Computed values

Formula	Symmetry	Theory	Remark	Compression modulus [GPa]
B4As3P	P-43m, cubic	GFN1-xTB (tight binding)	-	156
In3GaSb2As2	Cm, monoclinic	SevenNet-l3i5 (machine-learned potential)	-	42
Ti5AgAl4	P4/mmm, tetragonal	PBEsol	-	122
Ti4InSnC2	P-6m2, hexagonal	PET-MAD-S 1.6 (machine-learned potential)	-	122
CdZn4Se2Te3	R3m, rhombohedral	PET-OMat-S (machine-learned potential)	-	44
GeBi2Se4	R-3m, rhombohedral	GFN1-xTB (tight binding)	-	56
Mg3Hg2ZnTe6	P3m1, trigonal	PBEsol	-	40
LiScRhSb	F-43m, cubic	optB88-vdW	-	106
Hf3VN4	P-6m2	PBEsol	-	282
BaSrPH	P6_3mc, hexagonal	PET-OMat-S+D3(BJ) (machine-learned potential)	-	33
Pd2AgAl	P4/mmm, tetragonal	HSE06	-	135
Ba3CaBiTe2Br	Immm, orthorhombic	PET-OMat-S (machine-learned potential)	-	26
LaScMo10	I4/mmm, tetragonal	PET-OMAD-S (machine-learned potential)	-	168
BaZnSi	P-6m2, hexagonal	HSE06	-	46
NaInAs2O7	C2, monoclinic	PBEsol	-	90
Be2Si2As3P	C2, monoclinic	PET-OMat-S (machine-learned potential)	-	80
CsLi2TeCl	I4mm, tetragonal	PET-OMAD-S (machine-learned potential)	-	13
B5N2P2As	R3m, rhombohedral	MACE-MPA-0 (machine-learned potential)	-	225
ZrHfGa6	P4/mmm	PET-OMat-S (machine-learned potential)	-	91
Sr2Mn2SnGe	Imma, orthorhombic	PBEsol	not the ground state	41
dimanganese phosphide (Mn2P)	P4/nmm, tetragonal	PBEsol	not the ground state	179
Cd4HgS4Se	R3m, rhombohedral	PBEsol	-	59
Ti3S	R-3c	HSE06	-	133
BeCdPb2Bi4	I-4	PBEsol	-	38
Ca2CdTe2S	Immm	SevenNet-0 (machine-learned potential)	-	42
SrPt2Cu3	P6/mmm	BEEF-vdW	-	99
MnCu2SnTe3Se	Cm, monoclinic	SevenNet-0 (machine-learned potential)	-	46
Ti2CAs	R3m, rhombohedral	PBEsol	-	177
TiNb6Ga	Amm2, orthorhombic	PBEsol	-	166
Ba2SrY4O9	R3, rhombohedral	PBEsol	-	113
Ir3CuAl4	P4/mmm, tetragonal	PBEsol	-	211
TaNiCuAl	F-43m, cubic	PBEsol	-	194